Calculated properties

## 3C-carborundum (space group F-43m, no. 216), hafnium atom occupying a carbon lattice site, q = +2, off-site relaxation to a geometry resembling Hf_i + neighboring vacancy
r²SCAN + T-matrix results
remark: not checked against measurements; the defect's scattering is probably a little low; a weak resonance can come from the cell's size
resonance frequency for phonon scattering: 3.8 THz